GFN1-xTB (tight binding) predicts that ordered Ge0.125Si0.875 in Pm, #6 (uniaxially strained by -2.4% along [001]) has a strain energy of 5.055 meV per atom and a uniaxial tensile stress (negative in compression) of -3.002 GPa.